First-principles data

| formula | symmetry | system | method | remark | E_form [eV] |
|---|---|---|---|---|---|
| Sc₃Zn₂Ga intermetallic | P4/mmm | neutral missing Sc atom (next to 4 Ga and 4 Zn), 24-atom cell, from the pure elements | HSE06 hybrid DFT | doubtful: it includes the strain energy of another functional's geometry | 2.05 |
| Cd2ZnTe3 | P1 | neutral Zn vacancy, 36-atom cell, from the pure elements | DFT (PBEsol) | - | 2.24 |
| CdZn3S3Se | Amm2 | neutral Li interstitial, 32-atom cell, from the pure elements | DFT (PBEsol) | - | 0.32 |
| tantalum niobium titanium carbide (Ta₃Nb₂TiC₆) | P1 | neutral missing C atom (site 5 of 6), 24-atom cell, from the pure elements | PET-MAD-S 1.6 (machine-learned potential) | - | 0.91 |
| scandium hafnium nitride (ScHfN₂) | P6₃/mmc | neutral B interstitial, 32-atom cell, from the pure elements | r2SCAN+SOC | doubtful: it includes the strain energy of another functional's geometry | 3.77 |
| zirconium iron platinum antimonide (Zr₂FePtSb₂) | I4̄2d | neutral missing Pt atom, 24-atom cell, from the pure elements | r2SCAN meta-GGA | - | 2.57 |
| TiSnS3Se | - | neutral Se vacancy (next to 2 Sn and 1 Ti) in a sheet, 36-atom cell, from the pure elements | HSE06 hybrid DFT | - | 0.99 |
| scandium cobalt phosphide (ScCoP) | P31m | neutral missing Co atom, 27-atom cell, from the pure elements | DFT (PBEsol) | - | 1.41 |
| hafnium triselenide | - | neutral missing Hf atom in a sheet, 32-atom cell, Hf-rich | r2SCAN+SOC | doubtful: it includes the strain energy of another functional's geometry | 7.06 |
| ZrZn₃ intermetallic | Pm3̄m | neutral antisite Zn on the Zr sublattice, 32-atom cell, Zr-rich | MACE-MPA-0 (machine-learned potential) | - | 2.19 |
| Sn₃SiO₈ | Immm | neutral missing Sn atom (site 1 of 2), 36-atom cell, from the pure elements | r2SCAN meta-GGA | - | 12.04 |
| Ga₆NP₅ | P3m1 | neutral missing P atom (site 3 of 5), 48-atom cell, from the pure elements | HSE06 hybrid DFT | doubtful: it includes the strain energy of another functional's geometry | 3.27 |
| Ti2W2C3 | R3m | neutral W-on-Ti antisite (6-fold site), 28-atom cell, from the pure elements | HSE06 hybrid DFT | doubtful: it includes the strain energy of another functional's geometry | 1.62 |
| PtAg₅ intermetallic | P4/mmm | neutral missing Ag atom (site 2 of 3), 24-atom cell, Pt-rich | SevenNet-0 (machine-learned potential) | - | 0.75 |
| Pt4Ag5 | I4/mmm | neutral Ag-on-Pt antisite, 27-atom cell, Ag-rich | DFT (PBEsol) | - | -0.14 |
| NbWSi3C5 | P3m1 | neutral Si vacancy (site 3 of 3), 40-atom cell, from the pure elements | r2SCAN+SOC | doubtful: it includes the strain energy of another functional's geometry | 5.89 |
| Y₂CI₂ | P3̄m1 | neutral missing I atom, 45-atom cell, from the pure elements | r2SCAN+D3(BJ) | - | 2.83 |
| Ta11Nb | C2/m | neutral Ta vacancy (site 3 of 5), 36-atom cell, Ta-rich | HSE06 hybrid DFT | doubtful: it includes the strain energy of another functional's geometry | 3.18 |
| Mg7In2Ga | P3m1 | neutral Ga vacancy, 70-atom cell, from the pure elements | DFT (PBEsol) | - | 0.98 |
| iron cobalt sulfide (FeCo₂S₄) | I4₁/amd | neutral missing Co atom, 28-atom cell, from the pure elements | DFT (PBEsol) | - | 1.90 |
| Ru₃RhAl₄ intermetallic | I4/mmm | neutral missing Rh atom, 40-atom cell, from the pure elements | r2SCAN meta-GGA | - | 2.90 |
| CuGaSiSe₄ | I4̄ | neutral Li interstitial, 35-atom cell, from the pure elements | DFT (PBEsol) | - | -0.22 |
| Sr₂SnS₃Se | Ama2 | neutral antisite Sn on the Sr sublattice (7-fold site), 28-atom cell, from the pure elements | DFT (PBEsol) | - | 3.66 |
| molybdenum nickel silicide (Mo₉NiSi₆) | C2 | neutral missing Mo atom (6-fold site), 32-atom cell, from the pure elements | r2SCAN+SOC | doubtful: it includes the strain energy of another functional's geometry | 0.59 |
| Ga2Al2BAs5 | R3m | neutral As interstitial, 40-atom cell, from the pure elements | PET-OMAD-S+D3(BJ) (machine-learned potential) | - | 1.18 |
| palladium nickel silicide (PdNi₂Si₂) | P4/mbm | neutral missing Ni atom, 30-atom cell, from the pure elements | r2SCAN meta-GGA | - | 1.05 |
| CdZn₄Se₂Te₃ | Cm | neutral missing Se atom (next to 1 Cd and 3 Zn), 30-atom cell, from the pure elements | DFT (PBEsol) | - | 2.99 |
| cesium rubidium potassium chloride (CsRbK₂Cl₄) | P2/m | neutral native Cl interstitial, 32-atom cell, from the pure elements | r2SCAN meta-GGA | - | 0.92 |
| strontium hafnium iron oxide (Sr₃HfFe₂O₉) | P3̄m1 | neutral missing Sr atom (site 2 of 2), 45-atom cell, from the pure elements | r2SCAN meta-GGA | doubtful | 8.29 |
| BaCaCu2Si2 | P-3m1 | neutral Ca interstitial, 24-atom cell, from the pure elements | PET-OMat-S (machine-learned potential) | - | 2.15 |
| Nb₂CuC MAX phase | - | neutral missing Cu atom, 32-atom cell, from the pure elements | OFR2 | doubtful: it includes the strain energy of another functional's geometry | 1.23 |
| Cd3STe2 | P3m1 | neutral Cd vacancy (site 6 of 6), 48-atom cell, from the pure elements | DFT (PBEsol) | - | 2.60 |